Computed values

PBEsol on r2SCAN geometries run on carborundum (SiC) (#186), (6,2) DSSF on (0001), 4H crystal, layers counted towards the silicon face in Zhdanov notation, mobile holes at 2×10²⁰ h⁺/cm³ (remark: not checked against measurements) finished: fault energy per unit area = 20.5 mJ/m²
r²SCAN run on ZnSe (F-43m), antiphase boundary on (110), after sliding sideways from the ideal structure, with 2×10²⁰ free electrons per cm³ (remark: not checked against measurements) finished: fault energy per unit area = 1882 mJ/m²
PBEsol on r2SCAN geometries run on I2 stacking fault on (0001) in a random wurtzite Al0.917B0.083N alloy, no solute enrichment or depletion (remark: the same calculation in r2SCAN missed its lab check) finished: SFE = 187 mJ/m²
LDA on r2SCAN geometries run on gold (Au) (#225), CTB on (111), 2% in-plane biaxial compression (remark: not checked against measurements) finished: fault energy per unit area = -0.7 mJ/m²
LDA on r2SCAN geometries run on cadmium monosulfide (CdS) (#186), (11-20) IDB* (remark: not checked against measurements) finished: fault energy per unit area = 144 mJ/m²
r²SCAN run on gallium monophosphide (GaP) (#216), CTB on (111), rotation twin, p = 10×10²⁰ cm⁻³ (remark: not checked against measurements) finished: fault energy per unit area = 20.6 mJ/m²
r²SCAN run on ZnTe (F-43m), intrinsic stacking fault on (111), under 2% compressive biaxial strain in the plane (remark: not checked against measurements) finished: fault energy per unit area = 15.6 mJ/m²
LDA on r2SCAN geometries run on GaAs (P63mc), I2 stacking fault on (0001) finished: fault energy per unit area = -56.3 mJ/m²
PBEsol on r2SCAN geometries run on boron nitride (BN) (#216), CTB on (111), rotation twin, stretched equally by 2% along both in-plane directions (remark: not checked against measurements) finished: fault energy per unit area = 105 mJ/m²